gaseous Ni(MeCp)H, name: hydrido(methylcyclopentadienyl)nickel by PBE0-D3(BJ)//ωB97X-D3(BJ) (remark: not checked against measurements) -> vertical IP 8.03 eV, adiabatic ionization potential 7.61 eV, VDE (anion) 1.40 eV
gaseous Mg(SiH3)2, name: bis(silyl)magnesium by ωB97M-V//ωB97X-D3(BJ) (remark: not checked against measurements) -> vertical IP 8.48 eV, adiabatic ionization potential 7.97 eV, vertical electron affinity (VEA) 0.02 eV, electron affinity (adiabatic) 0.71 eV, VDE (anion) 1.31 eV